(101)-oriented alpha-cristobalite SiO2 with 4.9 Q3 Si-OH surface sites per nm², band of the O-H stretch of hydrogen-bonded OH bonded to Si (one mode per cell) at the reacting site before the step O-Ru(C5H5)* + HCOOH → O-Ru(O2CH)* + CpH (earlier: RuCp2 binds at O-H and loses Cp as CpH), 1.6 nm² cell | r2SCAN+rVV10 (remark: such values missed their lab check in r2SCAN+rVV10; rough for a hydrogen-bonded group) | ν_anh (Morse estimate) 3307 cm⁻¹